{"compound": "trigonal ZrSi3C2Ge2", "space_group": "No. 156", "method": "DFT-PBE", "mean density of states in a window of roughly ±0.2 eV centred on EF [states/eV per atom]": 0.300}
{"compound": "monoclinic iron nickel boride FeNi3B4", "space_group": "No. 8", "method": "DFT-r2SCAN", "mean density of states in a window of roughly ±0.2 eV centred on EF [states/eV per atom]": 0.329, "spin polarization near the Fermi level [%]": -11.59, "largest on-site spin moment [μB]": 1.487}
{"compound": "orthorhombic PtSn4 intermetallic", "space_group": "No. 68", "system": "-3% uniaxial strain along [001]", "method": "DFT-r2SCAN", "mean density of states in a window of roughly ±0.2 eV centred on EF [states/eV per atom]": 0.339}
{"compound": "trigonal MoPtSeTe3", "space_group": "No. 156", "method": "rev-vdW-DF2", "mean density of states in a window of roughly ±0.2 eV centred on EF [states/eV per atom]": 0.527}